Relaxed structures from a DFT study of Co on Pt's site in free-standing monolayer 1T-PtS2

They can include metastable forms and reference structures, such as a clean host or a free molecule. Learned potentials proposed many of the starting structures, and made any amorphous part.

A slab (CoPt24S50, charge +1), relaxed in rev-vdW-DF2:
75
Lattice="17.756 0 0 -8.878 15.3771 0 0 0 18" pbc="T T F"
S 8.878 1.012 7.739
S 7.094 4.095 7.728
S 10.662 4.095 7.728
S 5.316 7.182 7.738
S 8.878 7.185 7.727
S 12.441 7.182 7.738
S 5.305 1.011 7.757
S 12.451 1.011 7.757
S 0 4.089 7.779
S 3.528 4.089 7.757
S 14.228 4.089 7.756
S -1.766 7.173 7.762
S 1.766 7.174 7.762
S -3.548 10.26 7.761
S 0 10.251 7.777
S 3.548 10.261 7.761
S 7.101 10.277 7.754
S 10.656 10.277 7.754
S -5.336 13.333 7.778
S -1.782 13.32 7.762
S 1.782 13.32 7.762
S 5.336 13.334 7.777
S 1.668 0.963 7.877
S 16.087 0.964 7.877
S 8.878 13.452 7.875
Pt 3.54 0.007 9.036
Pt 14.216 0.007 9.037
Pt 1.775 3.062 9.036
Pt 5.32 3.072 8.982
Pt 8.878 3.074 8.971
Pt 12.436 3.071 8.983
Pt 15.981 3.062 9.037
Pt -3.546 6.148 8.996
Pt 0 6.147 9.015
Pt 3.546 6.148 8.995
Pt 7.101 6.152 8.97
Pt 10.655 6.152 8.97
Pt -5.327 9.232 8.995
Pt -1.778 9.225 9.008
Pt 1.778 9.225 9.008
Pt 5.327 9.233 8.994
Pt 8.878 9.234 8.98
Pt -3.555 12.304 9.014
Pt 0 12.304 9.008
Pt 3.555 12.304 9.014
Pt 7.114 12.309 9.034
Pt 10.642 12.308 9.035
Pt -1.781 15.374 8.995
Pt 1.781 15.374 8.996
Co -0.001 0 9.213
S 0.001 1.979 10.187
S 7.104 2.058 10.223
S 10.652 2.058 10.223
S 5.335 5.123 10.222
S 8.878 5.126 10.211
S 12.421 5.123 10.222
S -3.564 8.194 10.233
S 3.564 8.194 10.233
S 7.109 8.196 10.221
S 10.647 8.196 10.221
S -7.165 14.388 10.18
S 0 14.367 10.233
S 7.164 14.387 10.183
S 3.563 2.057 10.273
S 14.193 2.057 10.273
S -1.781 5.126 10.26
S 1.782 5.126 10.26
S 0 8.198 10.255
S -5.33 11.271 10.259
S -1.779 11.278 10.255
S 1.779 11.278 10.254
S 5.33 11.271 10.258
S 8.878 11.263 10.269
S -3.548 14.357 10.26
S 3.548 14.357 10.26
